hybrid DFT (HSE06) gives Ag on Hf's site in HfZrO4 (space group Pc) (net spin 1 μB at charge -2 and 0 μB at charge -3) (remark: the host also self-traps holes; such barriers missed their lab check, and real ones can be far lower) a hole capture barrier E_b (classical, CCD, initial charge state q = -3) of 0.93 eV and a Marcus activation energy for hole capture by the defect in charge state -3 of 0.68 eV.
DD-r²SCAN gives Te at the O position in bixbyite In₂O₃ (space group Ia-3, cubic) (net spin 0 μB at charge +2 and 1 μB at charge +1) (remark: one charge is never the lowest (negative U); from an extrapolated curve; such barriers missed their lab check, and real ones can be far lower) a classical activation energy for electron capture at charge +2, from the CC diagram of 0.03 eV and a Marcus barrier for electron capture in charge state +2 of 0.04 eV.
hybrid DFT (HSE06) gives B on Si's site next to O on N's site in beta-Si3N4 (space group P63/m) (on the N site with 3 Si neighbours at a mean 1.73 Å, net spin 0 μB at charge 0 and 1 μB at charge -1) (remark: one charge is never the lowest (negative U); such barriers missed their lab check, and real ones can be far lower) a classical activation energy for electron capture at charge 0, from the CC diagram of 0.19 eV.
DFT (r2SCAN) predicts that a complex of Si on the C site and Mg at the Si position in 4H-SiC (on the quasi-cubic site of C and the quasi-cubic site of Si, net spin 0 μB at charge 0 and 1 μB at charge -1) (remark: such barriers missed their lab check, and real ones can be far lower) has a classical activation energy for electron capture at charge 0, from the CC diagram of 0.96 eV, a Marcus barrier for electron capture in charge state 0 of 1.07 eV, a hole capture barrier E_b (classical, CCD, initial charge state q = -1) of 0.79 eV and a Marcus activation energy for hole capture by the defect in charge state -1 of 0.52 eV.